Q: What does GGA-PBEsol give for Nb2TaTiN4 [No. 166]?
A: The mean atomic volume is 10 Å3/atom.